AMSET without the carriers' screening of phonons (r²SCAN's bands fitted to HSE06's, with spin-orbit coupling) run on GeP4SnZn2 (I-4) finished: hole mobility at 600 K (AMSET) = 91 cm²/(V s), p-type PF_max (AMSET, 600 K) = 56.7 μW/(cm K²), AMSET-predicted Seebeck coefficient α at n_h = 10¹⁹ cm⁻³ and T = 600 K = 429 μV K⁻¹, peak p-type ZT at 600 K with an assumed lattice thermal conductivity = 1.43, hole mobility μ_h at 600 K along the second-highest-mobility axis (AMSET) = 88 cm²/(V s), Fröhlich scattering rate for holes in the pristine material at 600 K = 34.2 per ps
AMSET without the carriers' screening of phonons (r²SCAN's bands fitted to HSE06's, with spin-orbit coupling) run on gallium aluminum selenide (Ga3AlSe4) (P6_3mc) finished: hole mobility at 600 K (AMSET) = 30 cm²/(V s), p-type PF_max (AMSET, 600 K) = 7.3 μW/(cm K²), AMSET-predicted Seebeck coefficient α at n_h = 10¹⁹ cm⁻³ and T = 600 K = 348 μV K⁻¹, peak p-type ZT at 600 K with an assumed lattice thermal conductivity = 0.37, hole mobility μ_h at 600 K along the second-highest-mobility axis (AMSET) = 10 cm²/(V s), Fröhlich scattering rate for holes in the pristine material at 600 K = 109.5 per ps